Calculated properties

[r²SCAN] Ac₄SbS₃ (I4/mmm, #139): bulk modulus K = 68 GPa
[HSE] B2O3 (Aea2), temperature: 300: κL,c (300 K, BTE, HSE06) = 72.77 W/mK; vs experiment: B2O3 (amorphous): thermal conductivity 0.58 W/(m K) (300 K)
[r2SCAN+U with independent particles and r2SCAN+U's gap, at long wavelengths] AlCr3RhO12 (R-3): static birefringence Δn (IPA) = 0.070, static refractive index in the independent-particle approximation = 2.62
[r²SCAN] CsLaNi₄P₄ (P4/nmm, #129): modulus of elasticity in shear = 37 GPa, Young's modulus = 93 GPa
[GGA-PBEsol] ScW₂C₃ (P6₃/mmc, #194): formation enthalpy = -0.28 eV atom⁻¹
[r²SCAN] RaSr₂PbTe₄ (Pmmm, #47): computed band gap = 1.90 eV
[HSE] Ru2ZrGe (Fm-3m): computed band gap = 0.65 eV
[r2SCAN+rVV10] NaAcS₂(0001) slab (R3̄m, #166): ionisation energy = 4.32 eV
[r²SCAN] C14 VBe₂ (P6₃/mmc, #194) (remark: the magnetic order is undecided): max. atomic moment = 0.71 μB, spontaneous magnetization = 0.00 T, Fermi-level spin polarization magnitude = 0.00 %, FM stabilisation energy against the most favourable competing order = 0.0 meV per magnetic atom
[r²SCAN] CaHgTi2O6 (I-42m): formation enthalpy = -2.74 eV atom⁻¹
[strained cells' levels (r2SCAN, without spin-orbit coupling)] Rb₂PtSe₂ (Immm, #71), temperature: 600, bands: hse06, carriers: electrons, doping: 19: electron deformation potential = 1.3 eV
[r2SCAN+rVV10] CsSi₃As₃ (Pmn2₁, #31): formation enthalpy = -0.32 eV atom⁻¹
[r2SCAN+rVV10] CuBe2BSe4 (I-42m), temperature: 300: r2SCAN Boltzmann-transport lattice thermal conductivity κl along the best-conducting direction at room temperature = 20.90 W/mK, isotropic average of the lattice thermal conductivity tensor at room temperature without isotopic disorder (phonon Boltzmann equation, r2SCAN meta-GGA) = 22.82 W/mK, proportion of heat-carrying phonon scattering due to four-phonon interactions in an r2SCAN BTE calculation at room temperature = 7.3 %, thermal-conductivity-weighted median phonon mean free path at room temperature from r2SCAN BTE calculations = 196.7 nm, BTE-calculated LTC along the a axis at room temperature using r2SCAN = 20.64 W/mK, κL along b at room temperature (r2SCAN, phonon BTE) = 20.64 W/mK
[r2SCAN+U] CuBe2O3 (P42/mmc): computed band gap = 1.80 eV
[r²SCAN] HoMn₆Ge₆ (P6/mmm, #191) (remark: 4f moments left out): net magnetic moment μ = 0.00 μ_B/atom
[r²SCAN] La2SnO (P4/nmm): net magnetic moment μ = 0.00 μ_B/atom
[r²SCAN] Li₂Rh (P6/mmm, #191), spin-orbit: if heavy: r2SCAN resistivity of a square wire of width 8 nm at room temperature, including any spin-orbit correction = 2.9 μΩ·cm
[r²SCAN] BaZn₃GeN₄(001) slab (Cm, #8): γ_surf = 0.80 J m-2
[Boltzmann equation in r2SCAN] wurtzstannite Cu₂CdGeS₄: r2SCAN BTE coherent share of κ_lat at room temperature = 2.76 %, κph anisotropy ratio (max/min, 300 K, r2SCAN-BTE) = 1.29, lowest directional κL at room temperature (r2SCAN, phonon BTE) = 3.77 W/mK, r2SCAN Boltzmann-equation mean phonon linewidth relative to frequency at room temperature = 2.72 %, r2SCAN direction-averaged lattice thermal conductivity κL at room temperature = 4.5 W/mK
[r2SCAN+U] NiTcO3 (R-3) (remark: the magnetic order is undecided): net magnetic moment μ = 0.00 μ_B/atom
[r²SCAN] TiO₂ (Pbcn, #60), gap: HSE06, wavelength: 405, thickness: 500: computed Kane energy parameter of the lowest vertical band-to-band transition = 0.00 eV
[HSE06, on the structure from r2SCAN+U] Fe₂VO₅ (C2/c, #15): high-frequency dielectric constant = 6.28
[r²SCAN] Na₂Cd₃SnO₆(010) slab (Fddd, #70): γ_surf = 0.75 J m-2
[r²SCAN] Au2In3 (P-3m1): modulus of elasticity in shear = 9 GPa, Young's modulus = 27 GPa
[DD-RSH-CAM with spin-orbit coupling] BiAsO₃ (Pc, #7): computed band gap = 4.21 eV
[G₀W₀@r2SCAN] In4Ga (I4/m), start: r²SCAN: G0W0 quasiparticle lifetime of electrons 2 eV above the Fermi level = 16.4 fs, electron inelastic mean free path λ at 2 eV in the G0W0 approximation = 25.8 nm, G0W0 hole lifetime at 2 eV = 10.5 fs, inelastic scattering length of holes at 2 eV in the G0W0 approximation = 13.5 nm, electron inelastic mean free path λ at 5 eV in the G0W0 approximation = 3.7 nm
[r²SCAN] K2SnSi3O9·H2O (P212121): energy of the next band above the CBM at the same k-point, relative to the CBM = 1.09 eV, smallest energy separation to the next band among states near the valence band maximum = 0.00 eV, lowest hole effective mass in any crystal direction = 4.51 mₑ, absolute VBM offset between spin channels = 0.00 eV, separation ΔE between the top valence band and the next lower band at the hole band edge = 0.00 eV
[r²SCAN] Os2Al3 (I4/mmm): r2SCAN resistivity of a square wire of width 8 nm at room temperature = 17.9 μΩ·cm
[r²SCAN] SrPbSn₂ (R3̄m, #166): cell volume per atom = 30.5 Å^3/atom
[HSE06+D3] NF₃ (P6₃mc, #186): cell volume per atom = 16.8 Å^3/atom
[r2SCAN+rVV10] Li₃P (P6₃/mmc, #194): density ρ = 1.62 g/cc, ΔE vs. competing phases = 68 meV/atom, energy of cohesion = 2.83 eV atom⁻¹; vs experiment: Li3P (Na3As type, P63/mmc): density 1.43 g/cm³ (298 K)
[GGA-PBEsol] BiSF (P4/nmm, #129): net magnetic moment μ = 0.00 μ_B/atom